fourth TS on the aqueous pathway for H3PO4-induced Ti–O bond cleavage in the Ti(OH)3–OTi(OH)3 cluster representing TiO2, 1 further explicit water, etchant at 1 mol/L, a path on which the metal first binds the new group; at this point: Ti-O breaks by ωB97M-V/SMD//B3LYP-D4 -> Ti-O Wiberg bond order (bond to the leaving group) 0.09, intrinsic atomic orbital charge on the central Ti 1.50 e, intrinsic atomic orbital charge on the leaving O -0.79 e
second transition state for breaking the Ti-O bond between Ti(OSiH3)2(OH) and OSiH3 with HCl in water, in a cluster model of titanium silicate, 3 further explicit waters, etchant at 1 mol/L, its parts already together, a path on which the metal first binds the new group; at this point: Ti-O breaks by ωB97M-V/SMD//B3LYP-D4 -> Ti-O Wiberg bond order (bond to the leaving group) 0.03, intrinsic atomic orbital charge on the central Ti 1.43 e, intrinsic atomic orbital charge on the leaving O -0.89 e